DFT results

Within r2SCAN+rVV10, single-layer Ga2S3 with an α-In2Se3-type structure (at +2% biaxial strain, uniform polarization reversal at fixed lattice, at the transition state) (remark: not checked against measurements) is found to have a shortest Ga-S distance (Ga with 5 neighbors) of 2.20 Å and a longest Ga-S distance (Ga with 5 neighbors) of 3.39 Å.